According to mBEEF, a slab model of the (110) surface of GaNi<sub>2</sub>Mg (~8 Å thick, outermost Ga replaced by In) has a work function Φ of 4.3 eV.
According to DFT-HSE06, the (100) MoW<sub>2</sub>Ta<sub>3</sub> surface (No. 10) (slab thickness = 8.4 Å) has a work function Φ of 3.8 eV.
According to HSE12s, the (110) surface of Zr2PdAl (P4/mmm) (4.2 Å film) has a work function Φ of 3.8 eV.
According to DFT (LDA), the (11-20) SnPdAg<sub>2</sub> surface (No. 187) (slab thickness = 9.0 Å) has a work function Φ of 4.5 eV.
At the DFT-r2SCAN level, the (100) Sn<sub>3</sub>Sb<sub>2</sub>As surface (No. 139) (slab thickness = 8.5 Å) shows a work function Φ of 4.9 eV.
According to r2SCAN+D3(BJ)-ATM+SOC, the (110) ordered Ba<sub>0.5</sub>Sr<sub>0.25</sub>Ca<sub>0.25</sub> surface (No. 99) (slab thickness = 6.8 Å) has a work function Φ of 2.4 eV.
According to DFT-PBEsol, the (010) surface of AuSb (Pnma) (7.6 Å film) has a work function Φ of 4.5 eV.
At the N12 level, the (110) surface of Pt3Pd2 (I4/mmm) (7.8 Å film) shows a work function Φ of 5.1 eV.
According to DFT-HSE06, the (110) ordered NbW<sub>0.5</sub>Mo<sub>0.5</sub> surface (No. 123) (slab thickness = 4.5 Å) has a work function Φ of 4.5 eV.
According to HSE12, the (001) Rh<sub>3</sub>Ti<sub>2</sub> surface (No. 139) (slab thickness = 14.9 Å) has a work function Φ of 4.1 eV.
At the r2SCAN+rVV10 level, a sheet of ScGeTe3 (P21/m) (1 layer) shows a work function Φ of 5.5 eV.
At the DFT-r2SCAN level, the (100) Fe<sub>2</sub>La<sub>3</sub>N<sub>3</sub>P<sub>2</sub> surface (No. 139) (slab thickness = 7.5 Å) shows a work function Φ of 2.7 eV.